Calculated properties

PBEsol gives the (310) surface plane of BaPa₂P₄ (space group I4̄2d, No. 122) a surface formation energy of 1.00 J m⁻². r2SCAN predicts that the (110) surface plane of CdGa₂SiP₄ (space group I4̄2m, No. 121) has a surface formation energy of 0.85 J m⁻². r2SCAN gives the (0001) surface of Mg2Zn (space group P63/mmc) a surface formation energy of 0.67 J m⁻². r2SCAN predicts that the (113) surface plane of MgFe₂Ir₄Al (space group P4/mmm, No. 123) has a surface formation energy of 2.59 J m⁻². r2SCAN gives the (001) surface plane of Ba₅In₄Se₃ (space group I4/mmm, No. 139) a surface formation energy of 0.30 J m⁻². r2SCAN predicts that the (110) surface plane of CdSiN₂ (space group Pna2₁, No. 33) (remark: may be polar) has a surface formation energy of 1.92 J m⁻². r2SCAN gives the (100) surface plane of V₅Mn₄Fe₂ (space group P4/mmm, No. 123) a surface formation energy of 2.38 J m⁻². r2SCAN predicts that the (211) surface plane of Zn₃TaN₄ (space group Pmn2₁, No. 31) has a surface formation energy of 0.89 J m⁻².